[DFT (PBEsol)] cubic IrHf₃ in Pm3̄n: minimum optical phonon frequency ω_min at the Γ point (imaginary modes negative) = 55.00 1/cm
[DFT (LDA)] triclinic GaSeS in P1̄: minimum optical phonon frequency ω_min at the Γ point (imaginary modes negative) = 59.55 1/cm
[DFT (r2SCAN)] SnGe3 in P-4m2: minimum optical phonon frequency ω_min at the Γ point (imaginary modes negative) = 67.84 1/cm
[MACE-MPA-0 (machine-learned potential)] rhombohedral CuNiF₆ in R3̄: minimum optical phonon frequency ω_min at the Γ point (imaginary modes negative) = 109.9 1/cm
[MACE-MPA-0 (machine-learned potential)] rhombohedral Y₃P₂ in R3̄m: minimum optical phonon frequency ω_min at the Γ point (imaginary modes negative) = 84.56 1/cm
[DFT (r2SCAN)] monoclinic Bi₄P₃Se in Pm: minimum optical phonon frequency ω_min at the Γ point (imaginary modes negative) = 42.80 1/cm
[Stillinger-Weber (force field)] HgZn5S4Te2 in R3: minimum optical phonon frequency ω_min at the Γ point (imaginary modes negative) = 73.08 1/cm
[DFT (r2SCAN)] TiFe2Si3 in Cmmm: minimum optical phonon frequency ω_min at the Γ point (imaginary modes negative) = 128.4 1/cm